Calculated properties

perovskite SrZrO3 with 1 In substituting for Zr and 1 H interstitial per 8 formula units, stress-free P1 cell, most stable ordering found, pseudocubic frame with a ≤ b ≤ c / PBEsol on r²SCAN+rVV10 geometries (remark: not checked against measurements) / mean Born effective charge of Sr along a 2.51 e / mean Born effective charge of Sr along b 2.50 e / mean Born effective charge of Sr along c 2.47 e / mean Born effective charge of Zr along a 5.81 e / mean Born effective charge of Zr along b 5.84 e / mean Born effective charge of Zr along c 5.73 e
polar orthorhombic Hf0.5Zr0.5O2(001) thin film (space group Pca2_1) with silicon-terminated WSi2(001) top and bottom electrodes shorted together, 8 cation planes thick, ordered alloy, tetragonal WSi2 strained to fit the film, abrupt single-domain model, polarization counted from cubic fluorite / LDA on r²SCAN+rVV10 geometries (remark: not checked against measurements) / out-of-plane electric field in the film (negative if it opposes the polarization) 4.8 MV/cm
interstitial Ir in a bond-switching model of normal-density amorphous SiO2, net charge +3, Fermi energy at midgap, cell average over ground-state sites / DD-PBE0 on r²SCAN geometries (remark: not checked against measurements; the glass is a bond-switching model) / solution energy (against a free Ir atom) 3.72 eV
clean amorphous Al2O3 surface, Zr atom (bonded to 4 Cl, and to 2 O of the surface) of intact adsorbed ZrCl4, adsorption density 0.90 nm⁻² / r²SCAN+rVV10 (remark: one small patch, and a learned potential made the glass; at best metastable, as a reacted form is lower) / shortest bond length Zr-Cl 2.37 Å / longest bond length Zr-Cl 2.60 Å / shortest bond length Zr-O (to the surface) 2.15 Å / longest bond length Zr-O (to the surface) 2.16 Å / height above the adsorbate-free surface's top heavy atom 1.5 Å
reaction Al(CH3)2(Cp)* → Al(CH3)(Cp)* + CH3* on Al-terminated RuAl(100) / harmonic transition-state theory on r²SCAN+rVV10//rev-vdW-DF2 (remark: the same calculation in rev-vdW-DF2 missed its lab check on barriers; an adsorbate's ring lies on the surface, and has nearly left its metal) / log10 of the forward rate constant in s⁻¹ (200 °C) 4.7 / log10 of the forward rate constant in s⁻¹ (300 °C) 6.2 / log10 of the forward rate constant in s⁻¹ (400 °C) 7.2
Pt (Fm-3m), under [111] uniaxial tensile stress / r²SCAN (remark: a lower, probably false magnetic state was set aside) / distance between the Pt-Pt neighbours that the load stretches most (at 0% tensile strain) 2.786 Å / distance between the Pt-Pt neighbours that the load stretches most (at 1% tensile strain) 2.801 Å / distance between the Pt-Pt neighbours that the load stretches most (at 2.5% tensile strain) 2.824 Å
ordered Hf0.5Zr0.5O2 (Pc), N at the O position, before capture: O site, 2 Hf + 2 Zr at d̄ = 2.19 Å, after capturing an electron: O site, 2 Hf + 2 Zr at d̄ = 2.19 Å, M = 0 μB (q = +5), 1 μB (q = +4), metastable at q = +4 / r²SCAN (remark: it has rearranged away from the named sites; one charge is never the lowest (negative U); an unsure charge correction; one vibration describes it poorly; a lower structure may be missing; such values missed their lab check) / effective phonon energy (charge +5, along the +5/+4 configuration coordinate) 54 meV / effective phonon energy (charge +4, along the +5/+4 configuration coordinate) 37 meV
intermediate in the aqueous cleavage of the B-O bond of B(OH)F-OSi(OH)3 (a cluster model of borosilicate glass) by H3PO4 with H3O⁺, 3 further explicit waters, etchant at 1 mol/L, its parts already together, associative path; at this point: adduct / B3LYP-D4/C-PCM / B-O distance (bond to the leaving group) 1.469 Å
second intermediate in the aqueous cleavage of the Si-O bond of Si-OH at a corner of the cube Si8O12, whose other corners bear H (a cluster model of SiO2) by HF, 3 further explicit waters, etchant at 1 mol/L, associative path; at this point: adduct / ωB97M-V/SMD//B3LYP-D4 / Si-O Wiberg bond order (bond to the leaving group) 0.37 / intrinsic atomic orbital charge on the central Si 1.95 e / intrinsic atomic orbital charge on the leaving O -0.71 e / Si-F Wiberg bond order (new bond) 0.61
hexagonal La2O3 (P-3m1), Co at the La position, charge +3, spin 5/2, about Cs symmetry, nucleus: Co with 4 O at 1.79 to 1.83 Å, part of the defect and with the most spin / HSE (remark: transition-metal guests' couplings missed their lab check; a lower, rearranged state exists; the orbital term is left out, and may be large) / isotropic ⁵⁹Co hyperfine coupling a -151 MHz / axial ⁵⁹Co hyperfine coupling b (A∥ = a + 2b) -1.92 MHz
amorphous In-Ga-Zn-O (In:Ga:Zn = 2:3:1), O atom (bonded to 2 In and 1 Ga; 2.33 Å from the defect) at interstitial H (charge +1; as a hydroxyl; nearest metals Ga at 2.5 Å, In at 2.6 Å, In at 2.8 Å, In at 2.8 Å and In at 3.1 Å) / HSE06 on r²SCAN geometries (remark: such values missed their lab check; a learned potential made the glass) / quadrupole coupling C_Q of ¹⁷O 5.29 MHz
uncovered (110) face of molybdenum, C atom (bonded to H and 2 C, and to Mo of the surface) of intact adsorbed HfCp(NMe2)3, adsorption density 0.89 nm⁻² / r²SCAN ΔSCF on r²SCAN+rVV10 geometries (remark: its lab check passed, but had no case like this; partly dissociated, with a bond stretched by over 18%) / core-level C 1s binding energy (from the Fermi level, calibrated to one measured line) 284.12 eV
amorphous SiOₓ with x = 1.75 (modelled as Si40O70), reaction Si-O + HBr → Si-Br + H-O of one molecule with one Si-O bond, at one 1.64 Å bond picked for a low product, with the attacked Si bonded to 4 O, and the leaving O to 2 Si at an angle of 128° to the bond, with the molecule beside it, before it reacts / r²SCAN+rVV10 (remark: the glass is a bond-switching model) / Bader charge of the attacked Si 3.26 e / Bader charge of the leaving O -1.63 e / Bader charge of the molecule's Br -0.15 e / Bader charge of the transferred H 0.17 e
InGaZnO4 (amorphous, low density, 5.24 g/cm³), In atom (bonded to 5 O; to 4 O without the defect; 3.56 Å from the defect) at interstitial H (charge +1; as a hydroxyl; nearest metals Ga at 2.4 Å, Ga at 2.6 Å, In at 2.8 Å, In at 3.1 Å and Zn at 3.3 Å) / HSE06 on r²SCAN geometries (remark: such values missed their lab check, which had only other elements; a learned potential made the glass; includes a lasting rearrangement of the glass) / quadrupole coupling C_Q of ¹¹⁵In 394 MHz
a-Al3O3N, reaction Al-O + NH3 → Al-NH2 + H-O of one molecule with one Al-O bond, one typical site, r(Al–O) = 1.86 Å, CN of attacked Al = 5 O + 1 N, CN of leaving O = 3 Al, θ(Al–O–Al) = 129°, 140° from the reacting bond / PBE0-D3(BJ) on r²SCAN+rVV10 geometries (remark: barely checked against measurements; a learned potential made the glass; other bonds change too; probably about 0.2 eV too low, to judge by coupled cluster on molecules; the search is unsure in glasses with a metal; includes a lasting rearrangement of the glass) / transition-state energy (relative to the free gas and the empty glass) 3.18 eV
transformation of HF plus SiF3(SbH2) into SiF4 plus SbH3 under aqueous conditions, 1 M undissociated species in pure water, implicit solvent only / DLPNO-CCSD(T)/CBS//B3LYP-D4 plus ωB97M-V/SMD solvation (remark: checked against only a few measurements; the continuum hydrates HF too weakly) / Gibbs energy of reaction at 25 °C -99.7 kJ/mol
LaF3 (0001) surface, ligand transfer F* + SiHCl(CH3)2 → H* + SiFCl(CH3)2, which hands H to a top La atom (originally bonded to 9 F), 1.33 nm² supercell / HSE06-D3(BJ)//r²SCAN+rVV10 (remark: r2SCAN+rVV10 missed its lab check on barriers; a higher saddle may lie on the way; a lower path may exist; the barrier may be largely the molecule's release from another site; the saddle covers only a later part of the step; the saddle covers only part of the step) / reverse barrier (from the adsorbed products) 0.16 eV
Al2O3/Al0.25Ga0.75N(0001) interface, O atom (bonded to 4 Al at 1.89 to 2.03 Å; 2.3 Å from the defect's centre; 3.1 Å into the amorphous Al2O3 from the interface at the N face (000-1) of Al0.25Ga0.75N) at an O vacancy (charge +2; 1.7 Å into the amorphous Al2O3 from the interface at the N face (000-1) of Al0.25Ga0.75N) in a stack / HSE (remark: one small model of the interface; the glass has partly ordered; includes a wider rearrangement of the stack) / intrinsic-atomic-orbital (IAO) charge of O (ground state) -0.83 e
Al(CH3)3 + NiCl2 → Al(CH3)3Cl + NiCl reaction with all species adsorbed on Al-terminated NiAl(100) / optB88-vdW//rev-vdW-DF2 (remark: this method puts whole depositions too far uphill; a bond is so stretched that an adsorbate may be little more than its pieces) / reaction energy (each species adsorbed separately) 0.03 eV
amorphous Al2O3 between Pt(111) electrodes, mean line of the regular O atoms 3 to 5.5 Å from the metal in the amorphous Al2O3 in a stack / r²SCAN ΔSCF (remark: one small model of the interface; the oxide's binding energies are probably too high) / core-level O 1s binding energy (from the Fermi level, calibrated to one measured line) 530.58 eV
amorphous Ga-Zn-O with Ga:Zn = 2:1, O atom (neighbours Ga at 1.82 Å (which has 4 O), Ga at 1.83 Å (4 O), Zn at 2.03 Å (4 O)), quenched structure 3, no defects / r²SCAN ΔSCF (remark: not checked against measurements; a learned potential made the glass) / core-level O 1s binding-energy shift (relative to its element's mean in the defect-free film) 0.04 eV
CTa (Fm-3m), suspended (100)-oriented film, 2.9 nm in thickness,, 13-layer slab / RPBE on rescaled r²SCAN geometries (remark: this method missed its lab check on elements' work functions) / work function 3.53 eV
substitutional C on an O site near the amorphous Al2O3/amorphous InGaZn4O7 interface, 0.3 Å from interface 1 on the amorphous Al2O3 side / HISS (remark: one site in one model; includes a wider rearrangement of the stack; its depth differs with its charge; the same calculation in HSE06 missed its lab check) / transition level above valence band of amorphous InGaZn4O7 (+6/+4) 2.39 eV
HfO2 in the tetragonal P42/nmc structure with In replacing 6.25% of the cations, charge-balanced by vacancies on 1.56% of the O sites, polar-phase (001) in-plane lattice, ε_∥ = 0%, this phase in its lowest-energy epitaxial orientation, single quasirandom Hf30In2O63 supercell / LDA (remark: the same calculation in r2SCAN+rVV10 missed its lab check; the tetragonal cell is distorted, and is tetragonal only on average) / energy relative to the polar Pca21 film 45.7 meV per formula unit